Computed values

MACE-MPA-0 (machine-learned potential) predicts that O<sub>N</sub> (site 2 of 8) in trigonal Al<sub>4</sub>GaIn<sub>3</sub>N<sub>8</sub> [P3m1] (1 in 32) has a ΔE<sub>sub</sub> of -2.19 eV.
DFT-PBEsol predicts that Au<sub>Hg</sub> in tetragonal HgPPd<sub>5</sub> [P4/mmm] (1 in 4) has a ΔE<sub>sub</sub> of 0.55 eV.
rVV10 gives Mo<sub>Nb</sub> (site 1 of 2) in NbS<sub>3</sub>-I [P-1] (1 in 8) a ΔE<sub>sub</sub> of 1.76 eV.
PET-OMat-S (machine-learned potential) gives In<sub>Pd</sub> in monoclinic PdTe<sub>5</sub> [P2/m] (1 in 4) a ΔE<sub>sub</sub> of 0.61 eV.
DFT-HSE06 gives Ag<sub>Zr</sub> (6-fold site) in hexagonal OZr (1 in 18) a ΔE<sub>sub</sub> of 5.32 eV.
DFT-PBEsol gives Ge<sub>Bi</sub> in hexagonal Bi<sub>3</sub>Sr<sub>5</sub> [P6<sub>3</sub>/mcm] (1 in 12) a ΔE<sub>sub</sub> of 0.98 eV.
DFT-HSE06 predicts that Cd<sub>Al</sub> (site 6 of 7) in monoclinic Al<sub>7</sub>As<sub>6</sub>InP<sub>2</sub> [Pm] (1 in 14) (remark: doubtful: it includes the strain energy of another functional's geometry) has a ΔE<sub>sub</sub> of 2.01 eV.
optPBE-vdW gives Nb<sub>Ti</sub> in hexagonal CoSiTi [P-62m] (1 in 9) (remark: doubtful: it includes the strain energy of another functional's geometry) a ΔE<sub>sub</sub> of 0.50 eV.
r2SCAN+rVV10 gives H<sub>O</sub> (site 3 of 4) in orthorhombic NbO<sub>5</sub>V [Pnma] (1 in 20) a ΔE<sub>sub</sub> of 4.17 eV.
r2SCAN+rVV10 gives Ge substituting for Si (site 1 of 5) in VCo2NiSi5 [P3m1] (1 in 20) a ΔE<sub>sub</sub> of 0.69 eV.
r2SCAN+rVV10 predicts that Nb<sub>Sb</sub> in rhombohedral Sb<sub>2</sub>Se<sub>2</sub>Te [R-3m] (1 in 14) has a ΔE<sub>sub</sub> of -0.78 eV.
DFT (LDA) gives Sb<sub>Se</sub> (site 3 of 4) in monoclinic AsSe<sub>2</sub> [C2/m] (1 in 24) (remark: doubtful: it includes the strain energy of another functional's geometry) a ΔE<sub>sub</sub> of 0.61 eV.
DFT-HSE06 predicts that Ga<sub>Fe</sub> in tetragonal CFeLaN [P4/nmm] (1 in 8) (remark: doubtful: the cells may be in different spin or electronic states, so their differences needn't come from the stated change) has a ΔE<sub>sub</sub> of -7.54 eV.
DFT-PBEsol gives Te substituting for S (next to 2 Hf) in Sr2HfS4 [Pbam] (1 in 16) a ΔE<sub>sub</sub> of 1.19 eV.
PET-OMat-S (machine-learned potential) gives Si<sub>Pd</sub> (site 2 of 2) in TiAl3-type InPd<sub>3</sub> [I4/mmm] (1 in 24) a ΔE<sub>sub</sub> of 0.28 eV.
SevenNet-l3i5+D3(BJ) (machine-learned potential) predicts that Se<sub>S</sub> (site 2 of 8) in trigonal S<sub>8</sub>SnTi<sub>2</sub>Zr [P3m1] (1 in 24) has a ΔE<sub>sub</sub> of 0.54 eV.
r2SCAN+D3(BJ) predicts that Cl<sub>S</sub> in monoclinic Ag<sub>2</sub>In<sub>2</sub>SSe<sub>3</sub> [C2] (1 in 4) has a ΔE<sub>sub</sub> of 0.65 eV.
DFT-r2SCAN predicts that Sb<sub>Te</sub> (4-fold site) in triclinic Sc<sub>2</sub>Te<sub>3</sub> [P-1] (1 in 18) has a ΔE<sub>sub</sub> of 1.87 eV.
PET-OMat-S+D3(BJ) (machine-learned potential) gives Ge<sub>In</sub> (next to 3 As and 1 Sb) in trigonal Al<sub>6</sub>AsIn<sub>2</sub>Sb<sub>7</sub> [P3m1] (1 in 6) a ΔE<sub>sub</sub> of 0.90 eV.
optB88-vdW gives Au<sub>Si</sub> in chalcopyrite As<sub>2</sub>MgSi (1 in 8) (remark: doubtful: it includes the strain energy of another functional's geometry) a ΔE<sub>sub</sub> of 2.16 eV.
DFT-r2SCAN predicts that Lu substituting for Sc (site 3 of 3) in Sc5AsTe5 [C2/m] (1 in 20) has a ΔE<sub>sub</sub> of -0.12 eV.
optB88-vdW predicts that Se substituting for N (site 6 of 6) in HfZr4NbN6 [P3m1] (1 in 18) (remark: doubtful: it includes the strain energy of another functional's geometry) has a ΔE<sub>sub</sub> of 3.71 eV.
DFT-r2SCAN predicts that P<sub>O</sub> in cubic CaNi<sub>3</sub>O<sub>4</sub> [Pm-3n] (1 in 16) has a ΔE<sub>sub</sub> of 4.57 eV.
DFT-PBEsol predicts that In substituting for Mg in CsRbMg2Bi2 [P4mm] (1 in 8) has a ΔE<sub>sub</sub> of 0.81 eV.